compound, functional, result
metathesis reaction In(C₂H₅)F₂ + Zn(C₂H₅)₂ → In(C₂H₅)₂F + Zn(C₂H₅)F in the gas phase, ωB97M-V//ωB97X-D3(BJ), Eckart tunneling correction factor for the highest transition state at 100 °C 1; Eckart tunneling correction factor for the highest transition state at 200 °C 1; Eckart tunneling correction factor for the highest transition state at 300 °C 1; Eckart tunneling correction factor for the highest transition state at 400 °C 1
gas-phase reaction GaH₂F + H₂ → GaH₃ + HF, ωB97M-V//ωB97X-D3(BJ), Eckart tunneling correction factor for the highest transition state at 100 °C 1.9; Eckart tunneling correction factor for the highest transition state at 200 °C 1.5; Eckart tunneling correction factor for the highest transition state at 300 °C 1.3; Eckart tunneling correction factor for the highest transition state at 400 °C 1.2
gas-phase reaction GeH₄ + (CH₃)₃CNH₂ → GeH₃NHC(CH₃)₃ + H₂, ωB97M-V//ωB97X-D3(BJ), Eckart tunneling correction factor for the highest transition state at 100 °C 4.1; Eckart tunneling correction factor for the highest transition state at 200 °C 2.2; Eckart tunneling correction factor for the highest transition state at 300 °C 1.7; Eckart tunneling correction factor for the highest transition state at 400 °C 1.4
gas-phase protolysis NbH3Cp2 + HI → NbH3CpI + CpH, ωB97M-V//ωB97X-D3(BJ), Eckart tunneling correction factor for the highest transition state at 100 °C 1; Eckart tunneling correction factor for the highest transition state at 200 °C 1; Eckart tunneling correction factor for the highest transition state at 300 °C 1; Eckart tunneling correction factor for the highest transition state at 400 °C 1
protonolysis reaction NbBr₅ + (CH₃)₃CNH₂ → Nb((CH₃)₃CNH)Br₄ + HBr in the gas phase, ωB97M-V//ωB97X-D3(BJ), Eckart tunneling correction factor for the highest transition state at 100 °C 1.2; Eckart tunneling correction factor for the highest transition state at 200 °C 1.1; Eckart tunneling correction factor for the highest transition state at 300 °C 1.1; Eckart tunneling correction factor for the highest transition state at 400 °C 1.1
the gas-phase protolysis RhCl3 + (CH3)3CNH2 → Rh((CH3)3CNH)Cl2 + HCl, ωB97M-V//ωB97X-D3(BJ), "ratio of the Eckart tunneling-corrected to the uncorrected rate constant at 100 °C (highest TS, singlet pathway) 1; ratio of the Eckart tunneling-corrected to the uncorrected rate constant at 200 °C (highest TS, singlet pathway) 1; ratio of the Eckart tunneling-corrected to the uncorrected rate constant at 300 °C (highest TS, singlet pathway) 1; ratio of the Eckart tunneling-corrected to the uncorrected rate constant at 400 °C (highest TS, singlet pathway) 1"
the gas-phase protolysis Mo(OH)3F3 + H2O → Mo(OH)4F2 + HF, ωB97M-V//ωB97X-D3(BJ), Eckart tunneling correction factor for the highest transition state at 100 °C 1; Eckart tunneling correction factor for the highest transition state at 200 °C 1; Eckart tunneling correction factor for the highest transition state at 300 °C 1; Eckart tunneling correction factor for the highest transition state at 400 °C 1
the gas-phase abstraction Ga(CH3)3 + Br → Ga(CH2)(CH3)2 + HBr, ωB97M-V//ωB97X-D3(BJ), Eckart tunneling correction factor for the highest transition state at 100 °C 1; Eckart tunneling correction factor for the highest transition state at 200 °C 1; Eckart tunneling correction factor for the highest transition state at 300 °C 1; Eckart tunneling correction factor for the highest transition state at 400 °C 1
gas-phase reaction TiBr₄ + PH₃ → Ti(PH₂)Br₃ + HBr, ωB97M-V//ωB97X-D3(BJ), Eckart tunneling correction factor for the highest transition state at 100 °C 1.3; Eckart tunneling correction factor for the highest transition state at 200 °C 1.2; Eckart tunneling correction factor for the highest transition state at 300 °C 1.1; Eckart tunneling correction factor for the highest transition state at 400 °C 1.1
the gas-phase protolysis BBr2I + HI → BBrI2 + HBr, ωB97M-V//ωB97X-D3(BJ), Eckart tunneling correction factor for the highest transition state at 100 °C 1.7; Eckart tunneling correction factor for the highest transition state at 200 °C 1.4; Eckart tunneling correction factor for the highest transition state at 300 °C 1.2; Eckart tunneling correction factor for the highest transition state at 400 °C 1.2
gas-phase reaction BBr₃ + H₂O₂ → BBr₂OOH + HBr, ωB97M-V//ωB97X-D3(BJ), Eckart tunneling correction factor for the highest transition state at 100 °C 2.7; Eckart tunneling correction factor for the highest transition state at 200 °C 1.8; Eckart tunneling correction factor for the highest transition state at 300 °C 1.5; Eckart tunneling correction factor for the highest transition state at 400 °C 1.3
gas-phase abstraction Rh(EtCp)(CO)2 + Br → Rh(cyclo[C(CHCH3)CHCHCHCH])(CO)2 + HBr, ωB97M-V//ωB97X-D3(BJ), Eckart tunneling correction factor for the highest transition state at 100 °C 1; Eckart tunneling correction factor for the highest transition state at 200 °C 1; Eckart tunneling correction factor for the highest transition state at 300 °C 1; Eckart tunneling correction factor for the highest transition state at 400 °C 1